We ran DFT-r2SCAN on Ag<sub>4</sub>Zn (C2/m) and found that its average volume of silver atoms by Bader partitioning is 17.4 Å^3 and its average volume of zinc atoms by Bader partitioning is 13.5 Å^3.